| compound | symmetry | case | method | remark | total magnetic moment per cell [Bohr magnetons] | largest local magnetic moment (spin contribution) [Bohr magnetons] |
|---|---|---|---|---|---|---|
| LaY5O9 | Cm | Sr substituting for Y (site 3 of 5), 20% Sr | PBEsol | - | 1 | 0.198 |
| CaMg5Te6 | Cm | Ga-for-Mg substitution (site 5 of 5), 10% Ga | PBE | doubtful | 0.196 | 0.038 |